DFT results

| crystal | space group | case | functional | result |
|---|---|---|---|---|
| orthorhombic Ti₄N₃ | Cmmm | neutral V_Ti center (4-fold site), 28-atom cell | LDA | density of states within about 0.4 eV of the Fermi level 0.428 states/eV per atom |
| orthorhombic Ta₅Co(0 1 0) surface | Cmmm | 13.3 Å film | GGA-PBEsol | work function 4.71 eV |
| MgCd2HgTe4 | I-4 | - | HSE | hole mass (harmonic mean over directions) 0.239 m_e |
| orthorhombic Mg₅Sc₆Al | Cmmm | neutral Hᵢ center, 36-atom cell, from the pure elements | GGA-PBEsol | formation energy -0.56 eV |
| stannite-type Cu2ZnGeS4 | - | B dopant on a Cu site, 1 in every 8 substituted | HSE | computed gap between filled and empty levels 0.000 eV |
| cubic Au₃TaSe₄ | P4̄3m | - | EV93 | computed widest gap near the Fermi level 0.827 eV; computed gap between filled and empty levels 0.827 eV |
| orthorhombic KAs | P2₁2₁2₁ | - | HSE | computed band gap 1.32 eV |
| beta-SrHN(0 1 0) surface | - | 9.7 Å film | r²SCAN | distance between the film's outermost nuclei 8.991 Å; shortest distance between two atoms 1.027 Å |